DFT results

According to PBEsol, Cu replacing Co (Cu_Co) (next to 6 Fe and 2 Mn) in MnFe5Co6 (space group C2/m) (1/12 substitution) has an electronic density of states near the Fermi level (within about 0.4 eV) of 0.731 states/eV per atom, a spin polarization P close to the Fermi level of -46.07 %, a total magnetization of the cell of 52.08 μB and a largest single-site spin moment (m_max) of 3.004 μB.
At the r2SCAN+D3(BJ) level, Sr6CuAg5Zn6 (space group P-62m) shows an electronic density of states near the Fermi level (within about 0.4 eV) of 0.601 states/eV per atom and a ΔE_mix vs. P-62m SrAgZn and P-62m SrCuZn of -6.340 meV/atom.
According to PBEsol, Ta replacing W (Ta_W) in Nb5WC3 (space group P3m1) (1/4 substitution) has an electronic density of states near the Fermi level (within about 0.4 eV) of 0.454 states/eV per atom.
At the HSE06 level, TiWCo3Al3 (space group P-4m2) shows an electronic density of states near the Fermi level (within about 0.4 eV) of 0.258 states/eV per atom, a spin polarization P close to the Fermi level of -17.78 % and a largest single-site spin moment (m_max) of 2.142 μB.